Calculated properties

Task: estimate the optPBE-vdW result for substitutional Au on the W site (AuW) in beta-tungsten silicide (1/9 substitution).
Answer: computed gap between filled and empty levels 0.000 eV